First-principles data

r2SCAN+rVV10 run on titanium vanadium telluride Ti4VTe8 (R-3m) finished: theoretical band gap with spin-orbit coupling = 0.00 eV
r²SCAN run on intermetallic Sr2Pd4AuGa3 (P-4m2) finished: theoretical band gap with spin-orbit coupling = 0.00 eV
r2SCAN+rVV10 run on RuV2Te6 (C2/c) finished: theoretical band gap with spin-orbit coupling = 0.00 eV
r²SCAN run on nickel bismuth antimonide NiBiSb (Pmn2_1) finished: theoretical band gap with spin-orbit coupling = 0.00 eV
r²SCAN run on LaPdAuSn2 (P21/m) finished: theoretical band gap with spin-orbit coupling = 0.00 eV
r²SCAN run on chromium platinum antimonide Cr2Pt9Sb (P4/mmm) finished: theoretical band gap with spin-orbit coupling = 0.00 eV
r²SCAN run on ordered Ta0.5Nb0.5Mn2 (F-43m) finished: theoretical band gap with spin-orbit coupling = 0.00 eV
HSE06 run on intermetallic CaZnSn (P6_3mc) finished: theoretical band gap with spin-orbit coupling = 0.00 eV
r²SCAN run on intermetallic TaMnFeAl (F-43m) finished: theoretical band gap with spin-orbit coupling = 0.00 eV
HSE06 run on Ca2La3YTe6 (C2/m) finished: theoretical band gap with spin-orbit coupling = 0.00 eV
r²SCAN run on intermetallic La3Au4Al4 (Immm) finished: theoretical band gap with spin-orbit coupling = 0.00 eV
HSE06 run on potassium actinium bismuth oxide K4Ac3BiO8 (R-3m) finished: theoretical band gap with spin-orbit coupling = 3.78 eV
HSE06 run on Hf2TiTe6 (C2/m) finished: theoretical band gap with spin-orbit coupling = 0.00 eV
r²SCAN run on intermetallic HfZrMoAu (P4mm) finished: theoretical band gap with spin-orbit coupling = 0.00 eV
r2SCAN+U run on cesium vanadium tungsten oxide CsV2WO8 (P-3m1) finished: theoretical band gap with spin-orbit coupling = 0.00 eV
HSE06 run on barium gallium antimonide Ba4GaSb (Pnma) finished: theoretical band gap with spin-orbit coupling = 0.00 eV
r²SCAN run on Pt2RhSi (Fmmm) finished: theoretical band gap with spin-orbit coupling = 0.00 eV
HSE06 run on CaNi2Sb2 (C2/m) finished: theoretical band gap with spin-orbit coupling = 0.00 eV
HSE06 run on lanthanum scandium antimonide LaScSb2 (R-3m) finished: theoretical band gap with spin-orbit coupling = 0.00 eV
r2SCAN+rVV10 run on Rb5ZnO2Te (P4/mmm) finished: theoretical band gap with spin-orbit coupling = 0.00 eV
r²SCAN run on Zr2TaRh (P4/mmm) finished: theoretical band gap with spin-orbit coupling = 0.00 eV
r²SCAN run on intermetallic PtIn4Ga (I4_1/amd) finished: theoretical band gap with spin-orbit coupling = 0.00 eV
r2SCAN+rVV10 run on SnLa4AsS2 (P2/m) finished: theoretical band gap with spin-orbit coupling = 0.00 eV
HSE06 run on Sr2BiGeSe5 (Cmc21) finished: theoretical band gap with spin-orbit coupling = 0.00 eV